Simulation summary

compound, symmetry, system, functional, remark, ΔE_sub [eV]
triclinic Al2In2PSb3, P1, "Sn atom occupying a Sb lattice site (site 2 of 3), 1 in 12", DFT-LDA, doubtful: it includes the strain energy of another functional's geometry, 0.91
tetragonal ZnTi, P4/mmm, "Mn atom occupying a Ti lattice site, 1 in 16", GGA-PBEsol, -, 0.68
Sr3CaAl8, P3m1, "La substituting for Sr (next to 12 Al and 4 Sr), 1 in 9", r²SCAN, -, -0.74
rhombohedral Zn4HgSSe4, R3m, "As atom occupying a Se lattice site (site 1 of 4), 1 in 12", PET-OMat-S+D3(BJ) (machine-learned potential), -, 1.82
tetragonal Ag6SiSO8, I41/amd, "Nb atom occupying an Ag lattice site (5-fold site), 1 in 12", MACE-MPA-0+D3(BJ) (machine-learned potential), -, -1.81
A15 IrV3, -, "Pb atom occupying a vanadium lattice site, 1 in 24", AM05, doubtful: it includes the strain energy of another functional's geometry, 2.74
monoclinic Ag2GeSeTe2, Cm, "B atom occupying a Ge lattice site, 1 in 6", mBEEF, doubtful: it includes the strain energy of another functional's geometry, 1.19
triclinic Ga3In3P2As4, P1, "Si atom occupying an As lattice site (site 3 of 4), 1 in 8", DFT-LDA, doubtful: it includes the strain energy of another functional's geometry, 1.26
WNiP, P31m, "As substituting for P (3-fold site), 1 in 9", TM, doubtful: it includes the strain energy of another functional's geometry, 1.25
ferroelectric NbLiO3, R3c, "La atom occupying a Nb lattice site, 1 in 8", GGA-PBEsol, -, 4.40
trigonal ZrTaCSn, P-3m1, "N atom occupying a C lattice site (next to 6 Zr), 1 in 8", HSE, -, -1.33
orthorhombic RhNb, Pmma, "Fe atom occupying a Rh lattice site (site 1 of 2), 1 in 12", HSE, -, 2.76
CsCl-type CoSi, -, "Cd atom occupying a Co lattice site, 1 in 16", r²SCAN, -, 5.60
Hf5Sn3, P63/mcm, "Zr substituting for Hf (8-fold site), 1 in 20", r²SCAN, -, -0.28
MgScPt, P31m, "Au substituting for Pt (next to 6 Mg and 3 Sc), 1 in 18", MACE-MPA-0 (machine-learned potential), -, 0.84
MAX-phase GaCr2N, -, "Ni atom occupying a Cr lattice site, 1 in 16", BEEF-vdW, doubtful: it includes the strain energy of another functional's geometry, -0.43